Calculated properties

Compound	Space group	Functional	Result
hexagonal WN(10-10)/zircon-type ZrSiO4(110)	-	r2SCAN+rVV10	shortest distance across 1.83 Å; interface dipole 0.296 eV
P21/m Pt6Si5(001) on Im-3m W(110)	-	r2SCAN+rVV10	work of separation 4.47 J/m²; shortest distance across 2.57 Å; contact potential 0.243 eV
fcc Ag(100)/hexagonal NbN(10-10)	-	r2SCAN+rVV10	work of separation 1.86 J/m²; shortest distance across 2.26 Å; contact potential -1.36 eV
P4/nmm ThOSe(001) on Fd-3m Si(100)	-	r2SCAN+rVV10	work of separation 0.827 J/m²; shortest distance across 2.58 Å; interface dipole -0.169 eV
GaS/ZrNCl bilayer	-	HSE06 with r2SCAN's spin-orbit shift	calculated lower sheet's gap 2.88 eV; calculated upper sheet's gap 3.30 eV
hexagonal Pt2Ge(10-10)/cubic ZrO2(110)	-	r2SCAN+rVV10	shortest distance across 2.13 Å; interface dipole 1.08 eV
calcium ethanedioate	Pmna, #53	r2SCAN+rVV10	work of adhesion to Ag(111) by r2SCAN+rVV10 0.36 J/m²; energy of the interface with Ag(111) by r2SCAN+rVV10 1.15 J/m²; wetting ratio with Ag(111) by r2SCAN+rVV10 0.15
Au(100)/ML PdSe2 contact	-	r2SCAN+rVV10	unrelaxed work of separation 0.983 J/m²; spacing 2.44 Å; work function of the contact 5.17 eV; change of vacuum level on adding the sheet -0.589 eV